| Formula | Symmetry | Case | Functional | Remark | Result |
|---|---|---|---|---|---|
| Mo3Fe3Sn2 | Amm2 | +2.4% strain along the [001] axis, no transverse cell relaxation | MACE-MPA-0 (machine-learned potential) | - | E_strained − E_unstrained 3.797 meV per atom; axial stress under uniaxial loading (tensile positive) 3.254 GPa |
| NaLiFe2P2 | P4mm | (001) plane strained biaxially by +1%, remaining dimensions unchanged | PET-MAD-S 1.6 (machine-learned potential) | - | E_strained − E_unstrained 1.691 meV per atom; mean in-plane normal stress in the tension-positive convention 1.845 GPa |
| In4AlP3As2 | R3m | ε_biax = -2.4% in the (0001) plane | GFN1-xTB (tight binding) | - | E_strained − E_unstrained 10.60 meV per atom; mean in-plane normal stress in the tension-positive convention -2.784 GPa |
| ZrTi3Si4 | Pm | +1.8% shear deformation between [100] and [010] | MACE-MPA-0 (machine-learned potential) | - | E_strained − E_unstrained 1.286 meV per atom; tangential stress 1.470 GPa |
| Zn2SSe | P3m1 | (0001) plane strained biaxially by -4.5%, remaining dimensions unchanged | Stillinger-Weber (force field) | - | E_strained − E_unstrained 66.66 meV per atom; mean in-plane normal stress in the tension-positive convention -14.24 GPa |
| BaPbSr2Hf4O12 | I4/mmm | (001) plane strained biaxially by +1%, remaining dimensions unchanged | DFT-PBE | - | E_strained − E_unstrained 3.178 meV per atom; mean in-plane normal stress in the tension-positive convention 3.809 GPa |
| Si3GeO8 | R-3 | (0001) plane strained biaxially by +3%, remaining dimensions unchanged | rigid-ion Morse (force field) | - | E_strained − E_unstrained 28.16 meV per atom; mean in-plane normal stress in the tension-positive convention 16.75 GPa |
| K3ClI2 | P-3m1 | +2.4% biaxial strain in the (11-20) plane | DFT-PBEsol | - | E_strained − E_unstrained 3.088 meV per atom; mean in-plane normal stress in the tension-positive convention 0.516 GPa |
| W3MoS7Se | P3m1 | ε_biax = +1% in the (0001) plane | PBE+D3(BJ) | - | E_strained − E_unstrained 3.120 meV per atom; mean in-plane normal stress in the tension-positive convention 2.780 GPa |
| CoNiCuSn | P21/m | +1.5% [001] uniaxial strain | MACE-MPA-0 (machine-learned potential) | - | E_strained − E_unstrained 1.531 meV per atom; axial stress under uniaxial loading (tensile positive) 2.330 GPa |
| ZrNCl | - | 2D form, isotropic in-plane strain of +1.2% | CHGNet 0.3.0 (machine-learned potential) | - | E_strained − E_unstrained 1.593 meV per atom; avg. in-plane σ_2D (tension > 0) 0.906 N/m |
| 2H-SiGe | - | ε_biax = +1.2% in the (0001) plane | Tersoff (force field) | - | E_strained − E_unstrained 3.766 meV per atom; mean in-plane normal stress in the tension-positive convention 2.322 GPa |
| LiAuTe | Fddd | -1.5% [010] uniaxial strain | DFT-PBE | - | E_strained − E_unstrained 0.286 meV per atom; axial stress under uniaxial loading (tensile positive) -0.213 GPa |
| Sn5GeSi10 | P2 | ε_biax = +2% in the (100) plane | DFT-r2SCAN | - | E_strained − E_unstrained 7.529 meV per atom; mean in-plane normal stress in the tension-positive convention 2.430 GPa |
| litharge (PbO) | - | ε_biax = +1.5% in the (001) plane | rev-vdW-DF2 | - | E_strained − E_unstrained 2.788 meV per atom; mean in-plane normal stress in the tension-positive convention 1.476 GPa |
| In2SeS | P-3m1 | ε_biax = -3% in the (0001) plane | PBE+D3(BJ) | - | E_strained − E_unstrained 13.90 meV per atom; mean in-plane normal stress in the tension-positive convention -2.768 GPa |
| Mn4Se3Te | Pmm2 | -1.2% uniaxial strain along [100] | MACE-MPA-0 (machine-learned potential) | - | E_strained − E_unstrained 0.541 meV per atom; axial stress under uniaxial loading (tensile positive) -0.692 GPa |
| YScInN3 | P-3m1 | (0001) plane strained biaxially by +3%, remaining dimensions unchanged | PET-OMAD-S (machine-learned potential) | - | E_strained − E_unstrained 28.82 meV per atom; mean in-plane normal stress in the tension-positive convention 11.45 GPa |
| HfGeO4 | Cmmm | +3.6% shear strain between [001] and [100] | MACE-MPA-0+D3(BJ) (machine-learned potential) | - | E_strained − E_unstrained 7.178 meV per atom; tangential stress 5.797 GPa |
| MnFe | P4/mmm | (100) plane strained biaxially by -4.5%, remaining dimensions unchanged | MEAM (force field) | - | E_strained − E_unstrained 61.24 meV per atom; mean in-plane normal stress in the tension-positive convention -20.25 GPa |
| WMoSe4 | P-6m2 | +1.5% biaxial strain in the (0001) plane | PET-MAD-S 1.6+D3(BJ) (machine-learned potential) | - | E_strained − E_unstrained 5.823 meV per atom; mean in-plane normal stress in the tension-positive convention 2.916 GPa |
| zinc-blende InAs | F-43m | +3.6% shear strain between [001] and [110] | PBE+D3 | - | E_strained − E_unstrained 3.826 meV per atom; tangential stress 1.193 GPa |
| BaNi2As2 | C2/m | -0.8% biaxial strain in the (001) plane | PET-OMat-S (machine-learned potential) | - | E_strained − E_unstrained 1.141 meV per atom; mean in-plane normal stress in the tension-positive convention -0.909 GPa |
| Ga7AlP6Sb2 | Pm | ε_biax = -1% in the (001) plane | MACE-MPA-0 (machine-learned potential) | - | E_strained − E_unstrained 1.704 meV per atom; mean in-plane normal stress in the tension-positive convention -1.195 GPa |
| TmAgGe | P-62m | ε_biax = -3% in the (0001) plane | MACE-MPA-0 (machine-learned potential) | - | E_strained − E_unstrained 17.44 meV per atom; mean in-plane normal stress in the tension-positive convention -4.819 GPa |
| In5Sb4Bi | Imm2 | -0.75% biaxial strain in the (001) plane | DFT-PBEsol | - | E_strained − E_unstrained 0.664 meV per atom; mean in-plane normal stress in the tension-positive convention -0.412 GPa |
| GaS | - | 2D form, uniaxial strain of +1.5% in the sheet plane, transverse to the shortest primitive vector | PET-OMAD-S+D3(BJ) (machine-learned potential) | - | E_strained − E_unstrained 1.466 meV per atom; uniaxial stress (tension positive) 1.179 N/m |
| RuCuAl2 | P4/mmm | ε_biax = -1% in the (100) plane | PET-OMat-S (machine-learned potential) | - | E_strained − E_unstrained 2.120 meV per atom; mean in-plane normal stress in the tension-positive convention -2.568 GPa |
| FePt2Ni4 | R-3m | ε_biax = -2.4% in the (0001) plane | EAM (force field) | - | E_strained − E_unstrained 16.00 meV per atom; mean in-plane normal stress in the tension-positive convention -9.400 GPa |
| BeZnO2 | Pmn21 | ε_biax = -2% in the (001) plane | DFT-PBE | doubtful | E_strained − E_unstrained 8.167 meV per atom |
| Pb3S2Se | P-3m1 | ε_biax = -1% in the (0001) plane | WC | - | E_strained − E_unstrained 1.325 meV per atom; mean in-plane normal stress in the tension-positive convention -0.808 GPa |
| TaSiC2 | Pm | -2.25% uniaxial strain along [001] | CHGNet 0.3.0 (machine-learned potential) | - | E_strained − E_unstrained 1.016 meV per atom; axial stress under uniaxial loading (tensile positive) -1.124 GPa |